First-principles data

r²SCAN, from the Fermi surface gives Ba<sub>2</sub>Ag<sub>5</sub>Al<sub>5</sub> (Cmmm) an average Drude plasma frequency of 4.25 eV.
HSEsol gives Cd<sub>8</sub>Si<sub>8</sub>Sb<sub>15</sub>P (C2) a net magnetic moment μ of 0.0 μB/atom.
r²SCAN, harmonic gives BaAu<sub>4</sub>Al<sub>4</sub> (I4/m) a lowest zone-center optical phonon frequency from r2SCAN (imaginary modes shown as negative) of 22 1/cm, a r2SCAN frequency of the highest-lying Γ phonon before the LO-TO correction of 368 1/cm, an ω<sub>min</sub> at cell-doubling q-points (r2SCAN, negative if imaginary) of -9 1/cm, a softest unstable phonon frequency calculated with the r2SCAN functional (negative, or 0 if there is none) of -9 1/cm and a highest lattice vibrational frequency from the r2SCAN meta-GGA of 371 1/cm.
the study of a defect (r²SCAN, against HSE06's band edges) gives substitutional thallium on the magnesium site in MgGeAs<sub>2</sub> (I-42d) a defect formation energy for a midgap Fermi level, minimized over the allowed atomic chemical potentials of 0.41 eV.
PBEsol against the same mixture relaxed again predicts that Hf<sub>5</sub>NiSn<sub>3</sub> (P6<sub>3</sub>/mcm) (compare: mixture) has a PBEsol decomposition energy ΔE<sub>decomp</sub> (compound minus competing-phase mixture) of 23 meV per atom.
r²SCAN+U predicts that Ni<sub>5</sub>ZrO<sub>4</sub>(BO<sub>3</sub>)<sub>2</sub> (Pmc2<sub>1</sub>) has a minimum swap energy ΔE<sub>swap</sub> over pairs of unlike atoms of -1.63 eV.
HSE06 predicts that MgZnS<sub>2</sub> (P-4m2) has a wavenumber of the strongest Raman band above 50 cm⁻¹ at the HSE06 level of 110 1/cm, an absolute Raman efficiency of the dominant line above 50 cm⁻¹ at the HSE06 level of 27.0 10⁻⁹ per cm and steradian, a HSE06-calculated total Raman efficiency S<sub>tot</sub> for shifts above 50 cm⁻¹ without LO lines of 36.1 10⁻⁹ per cm and steradian, a HSE06 area fraction of the strongest peak in the Raman spectrum of 75 % and a frequency of the highest optical mode at Γ calculated with the HSE06 hybrid functional, neglecting LO–TO splitting of 346 1/cm.
r²SCAN predicts that the (100) surface plane of Ho<sub>2</sub>CdGe<sub>2</sub> (P4/mbm) has an electron work function of 4.1 eV.
r²SCAN+rVV10 predicts that In<sub>4</sub>SnSe<sub>8</sub> (R3m) has a shear modulus of elasticity of 16 GPa and a Young modulus of 44 GPa.
r²SCAN+rVV10 gives Zr<sub>10</sub>Sn<sub>3</sub>Bi<sub>3</sub> (P-62m) a formation enthalpy of -0.6 eV atom⁻¹.
a hydrogen-like model (on r²SCAN's band mass) predicts that aluminum at an interstitial site in monoclinic Cu<sub>2</sub>GeS<sub>3</sub> (remark: a hydrogen-like estimate) has a donor ionization energy of 0.02 eV.
r²SCAN predicts that Pt9Ag17Hg (R3m) has a shear modulus of elasticity of 47 GPa and a Young modulus of 127 GPa.